Simulation summary

According to r²SCAN+U+rVV10, Bi$_2$VO$_4$ [C2/c] has an enthalpy of formation of -1.68 eV per atom. At the DFT (r2SCAN) level, YNiRuIrPdZn [P4/nmm] shows a mass density of 10.48 g/cm3, an energy above the lowest-energy combination of other phases of 313 meV atom⁻¹, a cohesive energy E$_c$ of 4.86 eV per atom and a Fermi-level density of states of 0.62 per eV per atom. At the r²SCAN+U level, NiOs$_2$O$_6$ [P4$_2$/mnm] shows an energy gain of noncollinear order over the lowest collinear state of 1.6 meV per magnetic atom, a stabilisation energy of non-collinear magnetic order at fixed crystal structure of 2.1 meV per magnetic atom, an energy gain of noncoplanar order over the lowest coplanar or collinear state of 0.0 meV per magnetic atom, an energy gain of the lowest magnetic state found (collinear or noncollinear) over the trial's own order of 1.6 meV per magnetic atom, an angle between the closest noncollinear magnetic moments of 97 deg and a net magnetization per magnetic atom after relaxation of the spin directions of 0.45 μB. At the DFT (r2SCAN) level, Nb$_5$VS$_8$ [Pmna] shows a maximum atomic magnetic moment μ$_{max}$ of 2.09 μB, a spontaneous magnetization of 0.00 T and a Fermi-level spin polarization magnitude of 0.00 %. According to r²SCAN+U with independent particles and HSE06's gap, where absorption reaches 1 per μm, Sr$_2$BiFeO$_6$ [P2$_1$/c] (gap: HSE06, wavelength: 589, thickness: 500) (remark: 0.52 eV above the gap) has an absorption onset (α = 1 μm⁻¹) of 2.46 eV. At the r²SCAN+U level, FeScO$_3$ [P6$_3$/mmc] shows a mass density of 4.38 g/cm3 and an energy above the lowest-energy combination of other phases of 33 meV atom⁻¹. According to r²SCAN+U, LiFe$_5$O$_4$F$_8$ [Cmmm] has a maximum atomic magnetic moment μ$_{max}$ of 3.98 μB, a spontaneous magnetization of 0.00 T and an E(lowest non-FM order) − E(FM) of -180 meV per magnetic atom. At the DFT (r2SCAN) level, LiAgGeO2 [Iba2] shows an enthalpy of formation of -1.40 eV per atom. According to hybrid DFT (HSE06), Li$_4$NbO$_5$ [P$\bar{1}$] has an enthalpy of formation of -2.18 eV per atom. According to DFT (r2SCAN), CrNb6O4 [I4mm] has a mass density of 7.69 g/cm3, an energy above the lowest-energy combination of other phases of 68 meV atom⁻¹, a cohesive energy E$_c$ of 6.40 eV per atom and a Fermi-level density of states of 0.35 per eV per atom. According to DFT (r2SCAN), TaMoC [P4/nmm] has an enthalpy of formation of -0.47 eV per atom. According to the relaxation of a second structure type (r²SCAN), chalcopyrite-type ZGP has a DFT E$_g$(α-NaFeO$_2$ type) − E$_g$(original phase) of -1.43 eV and a V(α-NaFeO$_2$ type)/V(original phase) − 1 of -17.1 %. At the DFT (r2SCAN) level, Sr$_2$Ca$_3$O$_5$ [P$\bar{3}$m1] shows an atomic volume of 15.1 Å³ per atom. At the r²SCAN+U+rVV10 level, NiCoSnO$_5$ [P$\bar{1}$] shows a computed minimum direct energy gap of 0.55 eV. According to r²SCAN+U, FeRuO$_4$ [P2/c] has a bulk modulus B of 209 GPa. At the r²SCAN+rVV10 level, Ba$_4$As$_2$Te [P$\bar{4}$] shows an atomic volume of 36.7 Å³ per atom.